First-principles data

Compound  Symmetry  Method  Net moment [μB per atom]
Cr3MoAs4  P2/m  rev-vdW-DF2  0.88